NiGa2CrO6 (space group C2/c) / r2SCAN+U / formation energy -1.92 eV atom⁻¹
ScHfRu (space group Amm2, no. 38) / r²SCAN / elastic stiffness constant C11 193 GPa / elastic stiffness constant C12 62.3 GPa / elastic stiffness constant C13 80.9 GPa / elastic stiffness constant C22 253 GPa / elastic stiffness constant C23 81.3 GPa / elastic stiffness constant C33 207 GPa
Sr₂PbCl₆ (space group P4₂/mnm, no. 136) / r2SCAN+rVV10 / electron band mass 5.30 m0
Eu₂ScSbO₆ (space group Fm3̄m, no. 225) / r2SCAN+U / average europium spin moment with its induced spin polarisation included 6.99 μ_B
ScAsO₄ (space group Cmcm, no. 63) / r2SCAN shifted to the HSE06 gap / static refractive index n(0) 1.81 / ion-clamped dielectric constant 3.26 / n(589 nm) 1.83 / long-wavelength birefringence 0.084 / birefringence Δn at 589 nm 0.090 / Abbe's number 47
C12H26O2 (space group P21/c) / HSE / calculated bandgap energy 7.46 eV
V₄MnIr₅ (space group P4/mmm, no. 123) / r²SCAN / elastic stiffness constant C11 460 GPa / elastic stiffness constant C12 111 GPa / elastic stiffness constant C13 211 GPa / elastic stiffness constant C33 405 GPa / elastic stiffness constant C44 153 GPa / elastic stiffness constant C66 77.2 GPa
ZrPdPt₂ (space group P4/mmm, no. 123) / r²SCAN / real part of the dielectric constant at a wavelength of 633 nm 26 / absorptive part ε2 of the complex permittivity for 633 nm light 44